Computed values

We ran rev-vdW-DF2 on the band of the Ge-H stretch of GeH bonded to three Si (one mode per cell) at the reacting site before the step Cl* + H* → HCl(g) (at the two atoms of one dimer (Si-Cl and Ge-H)) on (2×1)-reconstructed Si(001) with all other surface sites left bare (lateral cell size 2.4 nm²) and found that its harmonic wavenumber is 1987 cm-1. When the band of the umbrella of CH3 bonded to N (mixed with the antisymmetric deformation of CH3 bonded to N; 4 modes per cell) at the reacting site after the step N-H* + SiMe2(NMe2)2 → N-SiMe(NMe2)2* + CH4 on (0001) face of beta-Si₃N₄ carrying 6.0 NH₂ sites and 6.0 NH sites per nm² (lateral cell size 1.5 nm²) is calculated with GGA-PBEsol (remark: such values missed their lab check in r2SCAN+rVV10; the product may have lower forms), the harmonic freq. (intensity-weighted avg.) is 1387 cm-1. When the band of the skeletal bend at CH bonded to two C (mixed with the skeletal bend at C bonded to two C and N; the 2nd highest in wavenumber of 3 such; 2 modes per cell) at the reacting site after the step OH* + aniline → NHPh* + H2O on hydroxylated monoclinic HfO2(-111), with 2.3 terminal OH and 2.3 bridging OH per nm² (1.3 nm² cell) is calculated with rev-vdW-DF2 (remark: such values missed their lab check in r2SCAN+rVV10; the product may have lower forms), the harmonic freq. (intensity-weighted avg.) is 592 cm-1. When the band of the Ge-H stretch of GeH bonded to three Ge (one mode per cell) at the reacting site after the step O-H* + MoO2Cl2 → O-MoO2Cl* + HCl on (2×1)-reconstructed Ge(100) surface with each dimer capped by one OH and one H and all OH on the same side of the row (lateral cell size 1.3 nm²) is calculated with GGA-PBEsol (remark: the product may have lower forms), the harmonic wavenumber is 2011 cm-1. When a complex of phosphorus incorporated on the silicon sublattice and an oxygen interstitial in α-quartz silicon dioxide (charge +1, C1 symmetry, local vibrational mode: the highest of 2, shared by the defect's P and O, in a phonon gap) is calculated with r²SCAN (remark: its lab check passed, but had no case like this), the harmonic wavenumber is 1016 cm-1, the harmonic frequency ω with the defect oxygen atom labeled as ¹⁸O instead of ¹⁶O is 990 cm-1 and the ω_harm (¹⁶O → ¹⁸O at an O 1.47 Å from the defect O) is 1005 cm-1. When the band of the antisymmetric Al-F stretch of F bonded to two Al (mixed with the motion of the slab's own bonds; one mode per cell) on Al₂O₃ (amorphous, F coverage 7.2 nm⁻²) (lateral cell size 1.1 nm²) is calculated with r2SCAN+rVV10 (remark: such values missed their lab check in r2SCAN+rVV10; one small patch, and a learned potential made the glass; less sure, as it couples to atoms that were held), the harmonic wavenumber is 579 cm-1. When the band of the antisymmetric N-H stretch of hydrogen-bonded NH2 bonded to Al (one mode per cell) at the reacting site after the step N-H* + Hf(NMe2)4 → N-Hf(NMe2)3* + HNMe2 on saturated AlN(10-10) with one Al–NH₂ bond per topmost Al and one N–H bond per topmost N (lateral cell size 0.9 nm²) is calculated with GGA-PBEsol (remark: the product may have lower forms), the harmonic wavenumber is 3424 cm-1. We ran HSE06 at r2SCAN's lattice on a complex of chlorine incorporated on the carbon sublattice and a hydrogen interstitial in 4H-carborundum (4H polytype, charge +2, Cs symmetry, local vibrational mode: the 3rd highest of 3, a bend or wag of H across its bond to Si) (remark: the structure may be metastable in r2SCAN) and found that its harmonic wavenumber is 1288 cm-1.